Computed values

According to HSE06, NiSc$_2$B$_4$O$_{10}$ [P2$_1$/c] has a largest magnitude of the magnetisation integrated over one Ni-centred atomic sphere of 1.68 μ_B.

At the r²SCAN level, BaHg(SeO$_3$)$_2$ [R-3] shows a number of 5p electrons per barium atom in filled states of 6.0, a centroid of the occupied Ba 5p PDOS (E$_{VBM}$ = 0) of -10.96 eV, a number of 5d electrons per mercury atom in filled states of 9.9, a centroid of the occupied Hg 5d PDOS (E$_{VBM}$ = 0) of -4.97 eV, a number of 4p electrons per selenium atom in filled states of 2.2 and a centroid of the occupied Se 4p PDOS (E$_{VBM}$ = 0) of -4.88 eV.

According to r²SCAN, Mn$_3$Pd$_{12}$Pt [P4/mmm] has a distance between the nearest manganese and palladium atoms of 2.75 Å, a closest Pd–Pd contact distance of 2.75 Å and a distance between the nearest palladium and platinum atoms of 2.75 Å.

According to r²SCAN+U+rVV10, CdIn$_2$CrCl$_6$ [I4/m] has a distance between the nearest chromium and chlorine atoms of 2.39 Å, a distance between the nearest cadmium and chlorine atoms of 2.56 Å and a distance between the nearest indium and chlorine atoms of 3.24 Å.

At the r²SCAN+rVV10 level, BaFeC [P4/nmm] shows a maximum spin moment within an atomic sphere of 1.56 μ_B.

According to r²SCAN, PuPdP [P6$_3$/mmc] has a magnetic moment per atom of 0.00 Bohr magnetons per atom.

At the r²SCAN+rVV10 level, Cs$_4$Rb$_3$KBr$_8$ [R-3m] shows an average volume per atom of 42.8 Å3/atom.

According to r²SCAN, Nb2Se [C2/m] has a volume-normalized absorption cross section of a small nanosphere in water (400–700 nm) of 13 μm²/μm³ and a volume-normalized absorption cross section of a small nanosphere in water (700–1350 nm) of 4.7 μm²/μm³.